In₅Hf₃ (Pmmm) / HSE06 (remark: doubtful: it includes the strain energy of another functional's geometry) / formation energy per atom -0.2 eV/atom
CsBe4As3 (P4/mmm) / LDA / formation energy per atom -0.3 eV/atom
Li₂Rb₂SeTe (P4mm) / r2SCAN / formation energy per atom -1.3 eV/atom
Co4Ga3Pb (R-3m) / AM05 (remark: doubtful: it includes the strain energy of another functional's geometry) / formation energy per atom -0.1 eV/atom
Au₃POSe₃ (Cm) / r2SCAN / formation energy per atom -0.2 eV/atom
MgHg2Zn3Te6 (Cm) / LDA (remark: doubtful: it includes the strain energy of another functional's geometry) / formation energy per atom -0.4 eV/atom
Pb₃GaIr₄La₂ (P-4m2) / HSE06 / formation energy per atom -0.4 eV/atom
HfPt3Se5Te3 (P3m1) / vdW-DF-cx (remark: doubtful: it includes the strain energy of another functional's geometry) / formation energy per atom -0.4 eV/atom
CdZnSr₄Ge₄O₂S₁₂ (P-4) / r2SCAN / formation energy per atom -1.5 eV/atom
ScTlTe3 (Cmc21) / r2SCAN+D3(BJ) / formation energy per atom -0.8 eV/atom
AlInPSb (P3m1) / PET-OMat-S (machine-learned potential) / formation energy per atom -0.2 eV/atom
Al₄NiPt₄Ru (Amm2) / PET-OMat-S (machine-learned potential) / formation energy per atom -0.6 eV/atom
VCu₂Te₃ (P2₁/m) / r2SCAN+D3(BJ) (remark: doubtful: it includes the strain energy of another functional's geometry) / formation energy per atom -0.2 eV/atom
NbZn2 (I4/mmm) / MS-PBEl / formation energy per atom -0.1 eV/atom
Be2GeSiAs4 (I-4) / PBEsol / formation energy per atom -0.2 eV/atom
Zr₂AlNaO₆ (Pmm2) / r2SCAN / formation energy per atom -3.1 eV/atom
Cu₂AgAsSe₄ (I-42m) / HSE06 / formation energy per atom -0.2 eV/atom
Ca2PdAu3Cd2 (P3m1) / HSE06 / formation energy per atom -0.6 eV/atom
Ag₃PTe₂S₂ (Pc) / r2SCAN (remark: doubtful: it includes the strain energy of another functional's geometry) / formation energy per atom -0.1 eV/atom
MgRaPH (P3m1) / SCAN+rVV10 / formation energy per atom -0.9 eV/atom
Ru2Pd8Ga (C2/m) / r2SCAN (remark: doubtful: it includes the strain energy of another functional's geometry) / formation energy per atom -0.1 eV/atom
Ca2LaRuO6 (C2/m) / PBEsol / formation energy per atom -2.4 eV/atom
NbZr₂CrN₄ (I-4m2) / PBEsol / formation energy per atom -1.4 eV/atom
In₂IrCa (Cmcm) / SevenNet-l3i5 (machine-learned potential) / formation energy per atom -0.5 eV/atom
Zn₃PbS₃Te (R3m) / r2SCAN / formation energy per atom -0.7 eV/atom
HgZrSc₄ (P4/mmm) / HSE06 / formation energy per atom -0.1 eV/atom
CoPtBa₂Sb₂ (P-6m2) / r2SCAN (remark: doubtful) / formation energy per atom -0.8 eV/atom
Ga₂SiO (I-42d) / SevenNet-l3i5 (machine-learned potential) / formation energy per atom -0.4 eV/atom
Ni₄Sr₂Si₃ (I-4m2) / PBEsol / formation energy per atom -0.4 eV/atom
Zn2SiO4 (I4/mmm) / RPA@r2SCAN (remark: doubtful: it includes the strain energy of another functional's geometry) / formation energy per atom -1.9 eV/atom [lab value: Zn2SiO4 (phenakite type, R-3): formation enthalpy -1636.8 kJ/mol, or -2.4235 eV/atom]
NiTe₂ (P6₃/mmc) / r2SCAN (remark: doubtful: it includes the strain energy of another functional's geometry) / formation energy per atom -0.1 eV/atom [lab value: NiTe2 (P-3m1): formation enthalpy -21 kcal/mol (298 K)]
MoNb₂S₄Se₂ (P-6m2) / HSE06 (remark: doubtful: it includes the strain energy of another functional's geometry) / formation energy per atom -1.0 eV/atom